Computed values

Crystal	System	Theory	Remark	Energy relative to the bulk rutile (P42/mnm) phase and free H2O at 0 K [meV per cation]	Energy of the crystal that it was cut from relative to the bulk rutile (P42/mnm) phase [meV per cation]
I41/amd TiO2 (anatase) as a freestanding (101) slab 4 cation layers thick	2×1 slab model with a 39 Å² cross section, 2 H2O added to each of its two faces	one-shot HSE06 on r2SCAN+rVV10 orbitals and geometries	not checked against measurements; these methods wrongly put other TiO2 phases below rutile	-86.1	-90.5